Sr<sub>2</sub>GeO<sub>4</sub> (Ama2) / DFT-PBEsol / volume per atom 15.3 A^3/atom
VNi2Si3 (P-4m2) / SevenNet-l3i5 (machine-learned potential) / C<sub>44</sub> 51.86 GPa / Poisson's ratio (Hill) 0.392 / isotropic aggregate V<sub>P</sub> 6.681 km/s / transverse elastic wave velocity in the polycrystal 2.811 km/s / Debye temperature Θ<sub>D</sub> from the average sound velocity 399.6 K